Calculations on Ba$_{3}$HfTi$_{2}$O$_{9}$ (Amm2, orthorhombic) with SCAN yield an effective mass of electrons of 0.95 m0. With DFT (PBE), we obtain for WMo$_{7}$N$_{8}$ (Cm, monoclinic) (+3% equibiaxial strain in (010)) a density of states N(E) averaged over approximately E$_{F}$ ± 0.4 eV of 0.463 states/eV per atom, a strain-induced change in total energy of 38.24 meV per atom and an average in-plane normal stress (+ tensile, − compressive) of 19.21 GPa. Calculations on Li$_{3}$Al$_{2}$ (R$\bar{3}$m, rhombohedral) (+2% equibiaxial strain in (0001)) with DFT (PBEsol) yield a cell volume per atom of 16.7 A^3/atom. Calculations on RuPdNi2Ge4 (Pm) with MACE-MPA-0 (machine-learned potential) yield a polycrystalline shear modulus in the Voigt-Reuss-Hill approximation of 48.47 GPa and an aggregate Young's modulus Y (VRH) of 129.1 GPa.